With r2SCAN+rVV10//rev-vdW-DF2, we obtain for the reaction Hacac* → acac* + H* on Al-terminated Ni2Al3(10-11) (Hacac: acetylacetone (enol), acac: acetylacetonate) (remark: not checked against measurements) an energy of reaction with all species adsorbed separately of -0.85 eV.